Simulation summary

We ran LDA on NiFe (No. 166) (remark: doubtful: it includes the strain energy of another functional's geometry) and found that its energy relative to the P42/mmc structure is 38.82 meV/atom.
We ran LAK on MnPtO$_4$ (No. 12) (remark: doubtful: it includes the strain energy of another functional's geometry) and found that its energy of formation is -1.30 eV per atom.
When Li2SiTeO6 (R3) is calculated with PET-OMat-S (machine-learned potential), the shear modulus (Hill average) is 37.58 GPa, the Young's modulus (Hill average) is 98.37 GPa, the elastic constant C11 is 288.8 GPa, the elastic constant C12 is 102.5 GPa, the elastic constant C13 is 7.46 GPa and the elastic constant C33 is 101.3 GPa.
We ran PET-OMAD-S (machine-learned potential) on Sc$_2$Ir (No. 140) and found that its volume is 19.5 Å³ per atom.
When BaLi$_4$Bi$_2$ (No. 166) is calculated with PET-OMat-S (machine-learned potential), the energy of formation is -0.67 eV per atom.
We ran MACE-MPA-0 (machine-learned potential) on HfVNb$_2$N$_2$ (No. 38) and found that its volume is 13.4 Å³ per atom.
When STe2 (Fmm2) is calculated with PBEsol+D3(BJ) (remark: doubtful), the density of states within about 0.4 eV of the Fermi level is 0.367 states/eV per atom.
When Mn$_3$O (No. 182) is calculated with PBEsol (remark: not the ground state), the density is 7.729 g/cm³, the mean distance to the nearest neighbour is 1.918 Å, the lattice constant a is 4.592 Å, the lattice constant c is 4.255 Å and the mean distance from the O site to its 6 nearest neighbours is 1.918 Å.
We ran PBEsol on WPd$_2$Cu (No. 69) (remark: doubtful: it relaxed to a cell whose proportions differ from the given one's by over 8%) and found that its density of states within about 0.4 eV of the Fermi level is 0.743 states/eV per atom.
When Cr$_2$Se$_2$ClI (No. 25) is calculated with rev-vdW-DF2, the lattice constant a is 3.643 Å, the lattice constant b is 4.999 Å, the lattice constant c is 7.951 Å, the density is 4.866 g/cm³ and the mean distance to the nearest neighbour is 2.503 Å.
When Zr$_4$HfTaMo$_2$C$_8$ (No. 12) (under biaxial strain of +2% in the (001) plane) is calculated with PBEsol, the density of states within about 0.4 eV of the Fermi level is 0.351 states/eV per atom, the energy relative to the unstrained cell is 15.49 meV/atom and the mean in-plane stress, positive in tension is 10.48 GPa.
When GdCo$_2$Ge$_2$ (No. 139) (same cell size and shape as NpCo$_2$Ge$_2$) is calculated with PBEsol, the density of states within about 0.2 eV of the Fermi level is 0.652 states/eV per atom, the spin polarisation near the Fermi level is 7.29 % and the largest spin moment on one atom is 6.951 μB.
When YSc2Pd3 (P4/mmm) is calculated with rev-vdW-DF2 (remark: doubtful: it includes the strain energy of another functional's geometry), the energy of formation is -0.90 eV per atom.
When Mg3Ni2PdGa3 (P-6) (+1% uniaxial strain along [11-20]) is calculated with PBEsol, the volume is 14.9 Å³ per atom.
When Cs2LiBiCl6 (Fm-3m) is calculated with PET-OMAD-S (machine-learned potential), the longitudinal speed of sound in a polycrystal is 3.036 km/s, the transverse speed of sound in a polycrystal is 1.675 km/s and the elastic Debye temperature is 181.3 K.
We ran HSE06 on TiAl$_2$ (No. 65) (+2.25% shear deformation between [001] and [010]) and found that its calculated band gap is 0.00 eV.
When Ge2Si7C3 (Cm) is calculated with r2SCAN+rVV10, the calculated band gap is 0.00 eV.
When Ba$_2$Pd$_2$TeSeO$_{12}$ (No. 5) (same cell size and shape as Ca$_2$Pd$_2$TeSeO$_{12}$) is calculated with HSE06, the calculated smallest direct gap is 3.430 eV and the hole mass (harmonic mean over directions) is 1.786 m_e.
We ran optB88-vdW on Sc$_2$NiAlO$_6$ (No. 146) and found that its net moment is 0.10 μB per atom.
When Zr$_2$Ir$_3$CuSi$_4$ (No. 115) (under biaxial strain of +2% in the (001) plane) is calculated with PBEsol, the density of states within about 0.2 eV of the Fermi level is 0.461 states/eV per atom and the mean in-plane stress, positive in tension is 2.478 GPa.
When Na$_2$ZnSnSSe$_3$ (No. 8) is calculated with PET-OMAD-S (machine-learned potential), the volume is 24.9 Å³ per atom.
We ran LDA on In$_3$GaAs$_2$Sb$_2$ (No. 42) (under biaxial strain of +0.75% in the (001) plane) and found that its volume is 29.3 Å³ per atom.
When LaAlS$_3$ (No. 167) is calculated with PBEsol (remark: doubtful: the cell is unstable against strain in DFT), the elastic constant C44 is 11.71 GPa, the Poisson's ratio (Hill average) is 0.400, the longitudinal speed of sound in a polycrystal is 5.093 km/s, the transverse speed of sound in a polycrystal is 2.077 km/s and the elastic Debye temperature is 258.1 K.
We ran PET-OMat-S (machine-learned potential) on MnPd$_7$ (No. 166) and found that its volume is 15.2 Å³ per atom.
We ran PBEsol on ScPtCuSn (No. 216) and found that its elastic constant C44 is 69.12 GPa and its Poisson's ratio (Hill average) is 0.405.
When Cs$_2$Ca$_2$H$_2$Cl$_3$F (No. 67) is calculated with HSE06, the energy of formation is -1.94 eV per atom.
We ran r2SCAN on ZnGa$_2$S$_2$TeSe (No. 1) (+1.6% [001] uniaxial strain, lateral dimensions fixed) and found that its onset of strong absorption (10 per μm) is 2.756 eV, its reflectance at 589 nm is 25.40 %, its refractive index at 589 nm is 3.031, its extinction coefficient at 589 nm is 0.050, its refractive index at 193 nm is 2.164 and its extinction coefficient at 193 nm is 2.127.
When Zr$_3$TiSb$_4$ (No. 156) is calculated with r2SCAN, the volume is 24.1 Å³ per atom.
When Ge$_5$TeSe$_4$ (No. 12) (under an applied pressure of 3 GPa) is calculated with HSE06, the calculated smallest direct gap is 0.201 eV.
We ran PBEsol on MgGa$_2$SnN$_4$ (No. 25) and found that its shear modulus (Hill average) is 75.34 GPa, its Young's modulus (Hill average) is 193.7 GPa, its Poisson's ratio (Hill average) is 0.285, its longitudinal speed of sound in a polycrystal is 6.722 km/s and its transverse speed of sound in a polycrystal is 3.683 km/s.
When C$_8$O$_4$S$_2$ (No. 29) is calculated with rVV10, the mean electron mass is 4.31 electron masses.
When F7KTi2 (Cmmm) is calculated with r2SCAN+rVV10, the net moment is 0.20 μB per atom.